DFT results

With r²SCAN+rVV10, we obtain for Ge₂La₆SeTe₃(100) surface in C2/m, no. 12 (outermost layer La, subsurface LaGeTe) a mean of the two principal surface stresses (tension positive) of 0.8 N/m.